| Formula | Symmetry | Functional | ΔEf [eV per atom] |
|---|---|---|---|
| C₇H₁₆NPSi | No. 11 | r2SCAN+rVV10 | -0.13 |